Simulation summary

r2SCAN+rVV10 gives C12H8N4Nd2O14 (C2/c) an elastic constant (C44) of 22.2 GPa, an elastic constant (C55) of 9.6 GPa, an elastic constant (C66) of 8.3 GPa, an elastic constant (C15) of 9.8 GPa, an elastic constant (C25) of 0.0 GPa and an elastic constant (C35) of -1.8 GPa.